| crystal | space group | system | theory | remark | result |
|---|---|---|---|---|---|
| gas-phase ion-pair formation e⁻ + InBr3(thf) → InBr2(thf)⁺ + Br⁻ + e⁻ | - | thf: tetrahydrofuran | PBE0-D3(BJ)//ωB97X-D3(BJ) | not checked against measurements | thermochemical threshold energy at 0 K 6.73 eV |
| F adsorbed on free-standing single-layer GaS | - | - | r2SCAN+rVV10 | - | most stable charge with Fermi level in mid gap 0.00 e |
| wurtzite Ga0.75Sc0.25N doped with 4.17% Lu on the cation sites | - | zero stress, one Ga34Sc12Lu2N48 SQS supercell, coherent switching path through the planar layered-hexagonal structure | r2SCAN+rVV10 | - | volume per cation site (at the transition state) 23.43 Å³; c/a ratio (at the transition state) 1.330; calculated band gap (at the transition state) 1.90 eV |
| hydroxylated monoclinic ZrO2(-111), with 4.5 bridging OH per nm² | - | reaction O-Zr(NMe2)3* + H2O → O-Zr(NMe2)2(OH)* + HNMe2 (co-reactant's ligand exchange; following O-H* + Zr(NMe2)4 → O-Zr(NMe2)3* + HNMe2; the grafted Zr is bonded to two O of the surface), 1.33 nm² cell | transition-state theory on RPBE//r2SCAN+rVV10 | r2SCAN+rVV10 missed its lab check on barriers; a higher saddle may lie on the way; the barrier may be largely the molecule's release from another site | log10 of the rate of crossing the barrier in s⁻¹ (from the gas at 1 Torr, per free site, 200 °C) -4.1; log10 of the rate of crossing the barrier in s⁻¹ (from the gas at 1 Torr, per free site, 300 °C) -3.1; log10 of the rate of crossing the barrier in s⁻¹ (from the gas at 1 Torr, per free site, 400 °C) -2.4; log10 of the rate constant of crossing the barrier in s⁻¹ (from the adsorbed state, 100 °C) -0.8; log10 of the rate constant of crossing the barrier in s⁻¹ (from the adsorbed state, 200 °C) 2.0; log10 of the rate constant of crossing the barrier in s⁻¹ (from the adsorbed state, 300 °C) 3.8 |
| antipolar orthorhombic (Pbca) ZrO2 with Ge on 6.25% of the cation sites | - | clamped to the polar phase's (001) plane at +3% biaxial strain, in its own lowest orientation, one quasi-random Zr30Ge2O64 cell | HSE06 on r2SCAN+rVV10 geometries | not checked against measurements | calculated band gap (counting any defect levels) 4.86 eV |
| the gas-phase dissociative electron attachment e⁻ + BrNO → NO⁻ + Br | - | - | r2SCAN-D4//ωB97X-D3(BJ) | not checked against measurements | thermochemical threshold energy at 0 K 1.22 eV |
| a free-standing (111) film of 5 cation layers cut from polar orthorhombic (Pca21) HfO2 | - | polar axis c, with 4 × (O replaced by 2 F) on each face per 45 Å² cell | LDA on r2SCAN+rVV10 geometries | not checked against measurements; includes the effect of the field from its faces' net charge | excess energy per surface area (mean of both faces, relative to the crystal and free HF and H2O at 0 K) -0.954 J/m²; energy relative to the bulk monoclinic (P21/c) phase and free HF and H2O at 0 K -219.0 meV per cation; energy change from the bare film (per O replaced by 2 F, taking up HF and giving off H2O, negative if favorable) -1.839 eV |
| gaseous RhCl(PF3)2 | - | - | ωB97M-V//PBE0-D3(BJ) | - | ground-state spin multiplicity 1 |
| asymmetric 35.4° grain boundary (1 -4 1)/(-11 -4 5) (Σ27) in CsCl-type RhAl | - | - | r²SCAN | not checked against measurements | grain boundary energy 1.76 J/m² |
| otherwise H-covered Si(001)-2×1 | - | band of the rock of SiH3 bonded to Si (2 modes per cell) at the reacting site after the step Si2H6(g) → SiH3* + SiH3* (at the two atoms of one dimer (bare Si and bare Ge)), 2.4 nm² cell | rev-vdW-DF2 | not checked against measurements; the product may have lower forms | infrared intensity (per cell, field normal to the surface) 1.5 km/mol |
| gaseous SiS2 | - | name: silicon disulfide | binary-encounter-Bethe (BEB) theory on Hartree-Fock orbitals with an ωB97M-V threshold | - | peak total electron-impact ionization cross section 10.1 Å² |
| gas-phase dissociation SiMe2(iPr) → SiMe2 + iPr | - | - | CCSD(T)//ωB97X-D3(BJ) | not checked against measurements | bond dissociation energy at 0 K 2.36 eV |
| a shorted capacitor of wurtzite Al0.67Sc0.33N (0001) between RuO2-ended SrRuO3(001) electrodes | - | 8 cation planes thick, ordered alloy with zigzag chains of the rarer cation, cubic perovskite SrRuO3 strained to fit the film, single domain | TASK on r2SCAN+rVV10 geometries | not checked against measurements; the electrode is strained by up to 6.2%; an electrode reconstructed; an interface reacted; a band edge is near the Fermi level in r2SCAN+rVV10, so carriers may spill into the film | out-of-plane electric field in the film (negative if it opposes the polarization) -8.6 MV/cm |
| O* on Ru(0001) with 5.9 pre-adsorbed I* per nm² | - | simulation cell of 1.02 nm² in the surface plane | rev-vdW-DF2 | - | net Bader charge on the adsorbate -0.86 e; work function change on adsorption 0.17 eV; highest harmonic wavenumber of the adsorbate 486 cm-1 |
| InGaZnO4 in a low-density amorphous state at 5.24 g/cm³ | - | O atom (bonded to 1 In and 2 Ga; 2.55 Å from the defect) at an O vacancy holding one H (charge -1; as H on metal; the missing O was bonded to 2 Ga and 1 Zn; nearest metals Ga at 1.4 Å, Ga at 1.4 Å, Zn at 1.9 Å, Ga at 3.8 Å and In at 3.8 Å) | HSE06 on r2SCAN geometries | such values missed their lab check; a learned potential made the glass; metals trap two of the electrons, and in HSE06 such forms are almost never as stable as charge +1 | quadrupole coupling C_Q of ¹⁷O 5.33 MHz |
| Mo((CH3)3CN)(N(CH3)2) adsorbed on Si-terminated Mo5Si3(110) | - | - | rev-vdW-DF2 | a ligand is bound by another atom than usual | Mo-C bond length within the adsorbate 2.62 Å; Mo-H bond length within the adsorbate 2.11 Å |
| gas-phase dissociative electron attachment e⁻ + Mo(NtBu)(NMe2)2 → Mo(NMe2)2⁻ + NtBu | - | - | PBE0-D3(BJ)//ωB97X-D3(BJ) | not checked against measurements; the double hybrid and the other functionals disagree; a ground state's spin is unsure | thermochemical threshold energy at 0 K 4.03 eV |
| a-TiO2 with a surface OH coverage of 4.1 per nm² | - | reaction O-[C3H9Si]* + MoO2Cl2 → O-MoOCl2(O[C3H9Si])* at a full inhibitor layer of (dimethylamino)trimethylsilane (bound by SiMe3(NMe2) + H* → SiC3H9* + C2H7N; 3.4 per nm²), at a gas pressure of 10 Pa, in a 1.46 nm² simulation cell | transition-state theory on optB88-vdW//r2SCAN+rVV10 | not checked against measurements; one patch of a glass that a learned potential made; the product can fall back, so it assumes a further step that takes 1 s; with estimated vibrations | log10 of the net rate per site in s⁻¹, ignoring competing reactions (250 °C) -8.7; log10 of the net rate per site in s⁻¹, ignoring competing reactions (400 °C) -9.8; log10 of the net rate per site in s⁻¹, ignoring competing reactions (550 °C) -10.5 |
| Rh(PF3)(ads) → Rh(ads) + PF3(ads) on Rh(111) | - | - | harmonic transition-state theory on RPBE//rev-vdW-DF2 | - | log10 of the forward rate constant in s⁻¹ (200 °C) 9.0; log10 of the forward rate constant in s⁻¹ (300 °C) 9.6; log10 of the forward rate constant in s⁻¹ (400 °C) 10.0; log10 of the backward rate constant in s⁻¹ (300 °C, per site at unit coverages) 10.4 |
| Al5Mo | No. 167 | vacancy on the Mo sublattice (V_{Mo}) | r²SCAN | - | relaxation volume (192-site supercell) 1.3 Å³; distance from the vacant site to the nearest Al atom 2.65 Å |
| clean Cu(111) | - | reaction nPrCOOH → C4H7O2* + H* (by C-H scission; nPrCOOH = butanoic acid), at a gas pressure of 10 Pa, in a 0.88 nm² simulation cell | transition-state theory on optB88-vdW//r2SCAN+rVV10 | r2SCAN+rVV10 missed its lab check on sticking probabilities; assumes that the H is carried off; with estimated vibrations | log10 of the net rate per site in s⁻¹, ignoring competing reactions (150 °C) -7.7; log10 of the net rate per site in s⁻¹, ignoring competing reactions (250 °C) -6.2; log10 of the net rate per site in s⁻¹, ignoring competing reactions (350 °C) -5.2; log10 of the net rate per site in s⁻¹, ignoring competing reactions (450 °C) -4.4 |
| gaseous TiCl3(OCH2CF3)⁺ | - | doublet, rearranged, cation of: trichloro(2,2,2-trifluoroethoxo)titanium | ωB97X-D3(BJ) | - | Hirshfeld charge on the Ti atom 0.55 e; least positive Hirshfeld charge on one Cl atom -0.01 e; most positive Hirshfeld charge on one Cl atom 0.12 e; Hirshfeld spin population on the Ti atom 0.00; lowest Hirshfeld spin population on one Cl atom 0.00; highest Hirshfeld spin population on one Cl atom 0.52 |
| clean Mo(110) | - | reaction Mo(MeCp)(CO)2(NO) → O* + C8H7MoNO2* (Mo(MeCp)(CO)2(NO) = dicarbonyl(methylcyclopentadienyl)(nitrosyl)molybdenum) at a full inhibitor layer of (dimethylamino)trimethylsilane (bound by SiMe3(NMe2) → SiC5H14N* + ½ H2; 2.0 per nm²), less one molecule per cell,, lateral cell area: 1.54 nm² | rev-vdW-DF2//r2SCAN+rVV10 | not checked against measurements; an unconfirmed saddle | transition-state energy (relative to the separated reactants) -6.18 eV; activation barrier (from the adsorbed state) 0.04 eV; shift of the transition-state energy by the inhibitor (inhibited less uninhibited surface, each at its best site) -0.04 eV |
| gas-phase dissociative ionization e⁻ + SiMe(NMe2)3 → Si(NMe2)3⁺ + CH3 + 2 e⁻ | - | - | ωB97M-V//ωB97X-D3(BJ) | not checked against measurements | thermochemical threshold energy at 0 K 8.82 eV |